First-principles data

Y6C2NTe3 [C2/m] | r2SCAN+SOC | DOS near E_F (about ±0.4 eV) 0.244 states/eV per atom
MgSc2Ge2 [P4/mbm], neutral C interstitial, 30-atom cell | DFT (r2SCAN) | DOS near E_F (about ±0.4 eV) 0.332 states/eV per atom
Al8Au4CaSi [P4mm] | r2SCAN+rVV10 | DOS near E_F (about ±0.4 eV) 0.256 states/eV per atom
D022 niobium trialuminide [I4/mmm], neutral Nb vacancy defect, 36-atom simulation cell | hybrid DFT (HSE06) | DOS near E_F (about ±0.4 eV) 0.151 states/eV per atom
YSc2N [R-3m] | DFT (r2SCAN) | DOS near E_F (about ±0.4 eV) 0.975 states/eV per atom
PtMn3Nb2 [R-3m] | hybrid DFT (HSE06) | DOS near E_F (about ±0.4 eV) 0.618 states/eV per atom
Mg4RhAu2Ag [R-3m], neutral Au vacancy, 32-atom cell | hybrid DFT (HSE06) | DOS near E_F (about ±0.4 eV) 0.291 states/eV per atom
CoRu3Y2Si4 [P-4m2], Ir at the Co position, 1 in every 4 substituted | vdW-DF2 | DOS near E_F (about ±0.4 eV) 0.477 states/eV per atom
Au2Nb [Cmcm], Cu at the Au position, 1 in every 24 substituted | DFT (PBEsol) | DOS near E_F (about ±0.4 eV) 0.641 states/eV per atom
La3Ru2Sn7 [P2/m], In substituting for Sn (site 3 of 4), 1 in 14 | HISS | DOS near E_F (about ±0.4 eV) 0.465 states/eV per atom
Pt3TaMg2 [P4/mmm] | DFT-LDA | DOS near E_F (about ±0.4 eV) 0.406 states/eV per atom
ZrTi2Pt9 [P4/mmm], Hf substituting for Ti, 1 in 4 | DFT (r2SCAN) (remark: doubtful: the average over energy may be far from the value at the Fermi level itself, and can even change the other way) | DOS near E_F (about ±0.4 eV) 0.440 states/eV per atom